wurtzite-type Al$_{0.75}$Sc$_{0.25}$N containing Hf at 6.25% of cation sites and charge-balancing cation vacancies at 2.08% of cation sites, film orientation (0001), 0% biaxial strain, Al$_{32}$Sc$_{12}$Hf$_{3}$N$_{48}$ simulation cell, one quasi-random structure; r2SCAN+rVV10; mean Bader charge of Al 2.50 e; mean Bader charge of Sc 1.89 e; mean Bader charge of Hf 2.36 e; mean Bader charge of N -2.28 e
reaction cyclo[CH2CH2CH2CH2CH2CH]* → cyclo[CH2CH2CH2CH2CHCH]* + H* on Al-terminated γ-TiAl(110); rev-vdW-DF2 (remark: not checked against measurements); reaction energy (each species adsorbed separately) -0.13 eV